Calculated properties

Calculations on rhombohedral V₂GaNa₃O₄ [R3̄m] with DFT-r2SCAN yield a modulus of rigidity of 44 GPa and an elastic modulus of 113 GPa.
With DFT-r2SCAN, we obtain for monoclinic LiK₂AsO₄ [P2₁] a modulus of rigidity of 13 GPa and an elastic modulus of 35 GPa.
With DFT-r2SCAN, we obtain for zircon-type VLuO₄ [I4₁/amd] a modulus of rigidity of 58 GPa and an elastic modulus of 154 GPa.
Calculations on LiSrPO4 [P31c] with DFT-r2SCAN yield a modulus of rigidity of 41 GPa and an elastic modulus of 104 GPa.